1. aluminum arsenide in No. 119, germanium incorporated on the arsenic sublattice (Ge_As), -1% (001) epitaxial strain, dopant fraction 1/27: PBE+D3(BJ) (remark: doubtful: it includes the strain energy of another functional's geometry) substitution energy E_sub 1.9 eV
2. BaSrSi4 in No. 164, nickel incorporated on the silicon sublattice (Ni_Si) (site 1 of 2), 1/16 substitution: r²SCAN N(E) within ~0.4 eV of EF 0.335 states/eV per atom
3. (10-10) Al5GaN6 surface in No. 157, 9.4 Å slab: PBEsol valence band maximum below the vacuum level 5.9 eV
4. rubidium trifluoromethoxide in No. 14, cesium incorporated on the rubidium sublattice (Cs_Rb), 1/8 substitution: B3LYP+D4 calculated largest spacing between adjacent energy levels near the Fermi level 8.437 eV, calculated gap between the highest occupied and lowest unoccupied levels 8.437 eV
5. HfZrSSe3 in No. 6: HSE06@PBE calculated bandgap 1.0 eV
6. Ga3Al3P4Sb2 in No. 25: PBE+D3(BJ) (remark: doubtful: it includes the strain energy of another functional's geometry) enthalpy of formation -0.3 eV per atom
7. CaHfO2F2 in No. 160: PBEsol calculated bandgap 4.6 eV
8. WMoGe4 in Cmme: PBE N(E) within ~0.4 eV of EF 0.246 states/eV per atom
9. (010) Ti2VCN2 surface in No. 71, 8.3 Å slab: PBEsol γ_surf 1.5 J/m^2
10. HfSn2 in P6222, (0001) surface, 5.1 Å film: PBE E_vac − EF 4.0 eV
11. (10-10) Sr4SSe3 surface in No. 166, 6.3 Å slab: PBEsol valence band maximum below the vacuum level 4.3 eV
12. (001) α-strontium disilicide surface, 8.1 Å slab: BLYP+D3(BJ) (remark: doubtful: it includes the strain energy of another functional's geometry) γ_surf 1.2 J/m^2